Within r²SCAN and r²SCAN+rVV10, chalcopyrite LiInSe2 is found to have a refractive indices for light polarised (across c) of 2.293 and a refractive indices for light polarised (along c) of 2.362. In experiments on LiInSe2 (Pna21), the refractive index is 2.2015 (single crystal, at 10000 nm, least principal value, as-grown crystal, n_X) and the refractive index is 2.3818 (single crystal, at 650 nm, least principal value, as-grown crystal, n_X).